Calculated properties

WVSiC3 [P3m1, no. 156]
functional: PET-MAD-S 1.6 (machine-learned potential)
Voigt–Reuss–Hill shear modulus: 86.87 GPa
aggregate Young's modulus Y (VRH): 230.9 GPa
elastic constant C11: 336.4 GPa
elastic constant C12: 132.7 GPa
elastic constant C13: 166.7 GPa
elastic constant C33: 454.8 GPa

V2TaZrO6 [R3, no. 146]
functional: MACE-MPA-0 (machine-learned potential)
volume per atom: 12.0 Å³ per atom

GaNi2S3 [Cm, no. 8], atomic ordering with Cm symmetry
functional: PET-OMat-S (machine-learned potential)
volume per atom: 16.7 Å³ per atom

TiCu2AgSe4 [I-42m, no. 121], at the lattice parameters of AgCu2SnSe4
functional: r2SCAN
calculated bandgap energy: 0.00 eV

ordered BaSn0.25Ge0.75O3 [P1, no. 1]
functional: HSE06
volume per atom: 17.5 Å³ per atom

MgCs2Br2Cl2 [I4/mmm, no. 139]
functional: r2SCAN
calculated bandgap energy: 4.99 eV

ErCsSe2 [R-3m, no. 166]
functional: MACE-MPA-0 (machine-learned potential)
formation energy: -1.73 eV/atom

AlY3O6 [R3, no. 146]
functional: PBEsol
elastic constant C33: 178.7 GPa
elastic constant C44: 74.77 GPa
Poisson's ratio νH in the Hill approximation: 0.300
polycrystalline longitudinal elastic wave velocity vl: 6.907 km/s
vt (polycrystal): 3.690 km/s
θD from the mean sound velocity: 529.3 K

Fe3ZnS4 [P-43m, no. 215]
functional: r2SCAN
remark: not the ground state; doubtful
bulk modulus K: 76 GPa

germanium monotelluride [Pmma, no. 51]
functional: HSE06+D3(BJ)
calculated bandgap energy: 0.00 eV
experiment: GeTe (R3m): optical gap 0.8 eV (crystalline, approximate absorption edge, probably Burstein-shifted above the true gap)

SeO3 [P-421c], at 4 GPa
functional: LDA
calculated minimum direct band gap: 2.486 eV

ordered ZrReS0.5Te3.5 [P3m1, no. 156]
functional: rVV10
volume per atom: 28.1 Å³ per atom

calcium tungsten oxide [I4_1/a, no. 88], +3% (100) biaxial strain
functional: HSE06
calculated bandgap energy: 5.51 eV

stannite ZnAg2SiSe4 [I-42m, no. 121], -1.5% (001) biaxial strain
functional: PBEsol
strain energy Es: 2.069 meV atom⁻¹
average in-plane stress (tensile positive): -0.884 GPa

RhIrMn3S8 [Cm, no. 8], at a pressure of 4 GPa
functional: CHGNet 0.3.0 (machine-learned potential)
volume per atom: 15.6 Å³ per atom

ordered Ta0.5Nb0.5NiSi [Pmn2_1, no. 31]
functional: PBEsol
volume per atom: 13.2 Å³ per atom

Al4NiSc2Ge2 [I4/mmm, no. 139]
functional: MS-B86bl
remark: doubtful: it includes the strain energy of another functional's geometry
formation energy: -0.59 eV/atom

Cu5AgCo [R3m, no. 160]
functional: PBEsol+DMFT
calculated bandgap energy: 0.00 eV

TlSrO3 [Pm-3m, no. 221], at the lattice parameters of BaTlO3
functional: MACE-MPA-0 (machine-learned potential)
Voigt–Reuss–Hill shear modulus: 27.35 GPa
aggregate Young's modulus Y (VRH): 72.70 GPa
elastic constant C11: 129.8 GPa
elastic constant C12: 41.40 GPa
elastic constant C44: 19.63 GPa
Poisson's ratio νH in the Hill approximation: 0.329

PbSnRh6 [Cm, no. 8]
functional: PBEsol
formation energy: -0.10 eV/atom

ordered ReCoPdGa0.5Al0.5 [P-4m2, no. 115]
functional: HSE06
calculated bandgap energy: 0.00 eV

Rb3NiO2 [P42/mnm], +2.25% uniaxial strain along [110], other dimensions held
functional: r2SCAN
net magnetic moment μ: 0.17 μB per atom

PtFe2 [C2/m, no. 12]
functional: PBEsol
d_min(Fe–first shell): 2.434 Å
first-shell Fe bond distance (max.): 3.060 Å

ordered CaAl1.5Ga2.5 [Pm, no. 6]
functional: r²SCAN+SOC
density of states N(E) averaged over approximately EF ± 0.2 eV: 0.176 states/eV per atom
total energy with respect to the C222-ordered phase: 30.39 meV atom⁻¹